Simulation summary

We ran r²SCAN+rVV10 with HSE06 band edges on a HfS₂(0001) (P-3m1)/Sc₂Si₂O₇(010) (C2/m) stack and found that its valence offset (film less substrate) is 0.39 eV and its conduction offset (film less substrate) is -4.15 eV.
When Au(111) bonded to Y₂SiO₅(−111) (X2 oxyorthosilicate structure) is calculated with r²SCAN+rVV10 with HSE06 band edges, the electron barrier is 3.96 eV.
When the MgS/Ge interface on a (110) Ge substrate is calculated with HSE06 + spin-orbit coupling, the hole barrier from the first layer into the second is -3.315 eV, the calculated first layer's gap is 4.534 eV and the calculated second layer's gap is 0.716 eV.
When CoSn(10-10) (P6/mmm)/SrTiO₃(110) (Pm-3m) is calculated with r²SCAN+rVV10 (remark: this method failed a lab check: work of separation), the work of separation is 1.06 J/m².
When PtSi(100) (Pnma)/TbAsO₄(100) (I4₁/amd) is calculated with r²SCAN+rVV10, the shortest distance across is 1.72 Å and the interface dipole is 0.63 eV.
When AuZn(110) (Pm-3m)/BeO(11-20) (P6₃mc) is calculated with r²SCAN+rVV10, the shortest distance across is 2.63 Å and the interface dipole is 0.66 eV.
When a NbCr₂ contact on diamond(100) is calculated with r²SCAN with HSE06 band edges (remark: this method failed its lab check), the electron barrier is 3.96 eV and the hole barrier is 1.34 eV.
When WSTe on MoTeSe is calculated with HSE06 with r²SCAN's spin-orbit shift, the calculated lower sheet's gap is 1.592 eV and the calculated upper sheet's gap is 1.649 eV.
When a MgSiAs₂(101) (I-42d)/CdS(110) (F-43m) stack is calculated with r²SCAN+rVV10 with HSE06 band edges, the valence offset (film less substrate) is 0.88 eV and the conduction offset (film less substrate) is 0.53 eV.
When Cu_i at the Si₀.₅Ge₀.₅/Si(001) heterointerface (1.69·10¹⁴ at./cm²) is calculated with r2SCAN (remark: another sort of site lies lower; the alloy is an ordered stand-in), the segregation energy (from the interior of Si) is -0.01 eV, the segregation energy (from the interior of Si0.5Ge0.5) is -0.28 eV and the partition energy (inside Si0.5Ge0.5 less inside Si) is 0.27 eV.
When a CuInTe₂(001) (I-42d)/CdSe(100) (F-43m) stack, fit 2 is calculated with HSE06 (remark: not checked against measurements), the valence offset (film less substrate) is 1.28 eV and the conduction offset (film less substrate) is 0.72 eV.
When Ru₂Si(010) (Pnma)/MgB₂(10-11) (P6/mmm) is calculated with r²SCAN+rVV10, the work of separation is 3.59 J/m², the shortest distance across is 2.03 Å and the contact potential is 1.24 eV.
When Zr₀.₆Mg₀.₄O₁.₆ on a GaN substrate is calculated with r2SCAN (remark: a learned potential made the glass), the insulator density is 4.557 g/cm³ and the insulator's optical permittivity is 3.911.
We ran r²SCAN+rVV10 with HSE06 band edges on a Cu₂O(110) (Pn-3m)/KPrS₂(10-14) (R-3m) stack (remark: 4f levels left out) and found that its valence offset (film less substrate) is 0.82 eV and its conduction offset (film less substrate) is -0.30 eV.
We ran r²SCAN+rVV10 on I4/mmm Pa(110) on P-3m1 MgO2H2(0001) (remark: this method failed a lab check: work of separation) and found that its work of separation is 0.52 J/m².
When P213 PdGa(100) on Fd-3m Si(100) is calculated with r²SCAN+rVV10 (remark: this method failed a lab check: work of separation), the work of separation is 1.90 J/m².
When a NbB₂ contact on InP(110) is calculated with r²SCAN with HSE06 band edges (remark: this method failed a lab check: a barrier's change between two contacts on one III–V crystal; this method failed a lab check: a barrier's change between two nitrides or other such compounds on Si or Ge), the electron barrier is 0.31 eV and the hole barrier is 1.03 eV.
When Ta on CdZnTe2(110) is calculated with r²SCAN with HSE06 band edges (remark: this method failed a lab check: a barrier's change between two contacts on one III–V crystal; this method failed a lab check: a barrier's change between two nitrides or other such compounds on Si or Ge), the electron barrier is 0.39 eV and the hole barrier is 1.08 eV.
When Mn in Ag is calculated with r2SCAN, the slope of the stacking-fault energy is 0.123 mJ/m² per at.%, the stacking-fault energy of the pure metal is 18.212 mJ/m² and the volume added per dissolved atom is -1.142 Å³.
When TaSi₂(10-10) (P6₄22)/As(0001) (R-3m) is calculated with r²SCAN+rVV10, the work of separation is 1.52 J/m², the shortest distance across is 2.42 Å and the contact potential is -0.61 eV.
We ran r²SCAN with hybrid band edges on MgO on a Ge substrate (remark: a learned potential made the glass; this method failed its lab check) and found that its electron barrier is 2.415 eV and its hole barrier is 2.627 eV. When the interface of Ge with MgO is measured, the conduction band offset is 3.48 eV (MgO's edge is the higher, from measured valence offset and band gaps 7.83 and 0.67 eV, XPS core-level) and the valence band offset is 3.68 eV (Ge's edge is the higher, MgO film on n-type Ge(001), XPS core-level).
We ran r²SCAN+rVV10 with HSE06 band edges on a GeSe(100) (Pnma)/CaO(100) (Fm-3m) stack and found that its valence offset (film less substrate) is 2.00 eV and its conduction offset (film less substrate) is -1.98 eV.
We ran r²SCAN+rVV10 with HSE06 band edges on a LaCuO₂(01-12) (R-3m)/BaTiO₃(100) (P4mm) stack and found that its valence offset (film less substrate) is 1.41 eV and its conduction offset (film less substrate) is 1.94 eV.
When PtSi(101) (Pnma)/AgAlSe₂(110) (I-42d) is calculated with r²SCAN+rVV10, the shortest distance across is 2.38 Å and the interface dipole is -0.01 eV.